- transition state of the gas-phase protolysis Ta((CH3)3CN)(N(CH3)2)3 + CH3OH → Ta((CH3)3CN)(N(CH3)2)2(CH3O) + HN(CH3)2, on the S = 0 spin surface: ωB97X-D3(BJ) length of the breaking Ta–N bond 2.17 Å, bond order (Mayer) of the Ta–N bond undergoing cleavage 0.69, length of the breaking H–O bond 1.13 Å, bond order (Mayer) of the H–O bond undergoing cleavage 0.60, length of the forming Ta–O bond 2.38 Å, Mayer bond order of the forming Ta-O bond 0.34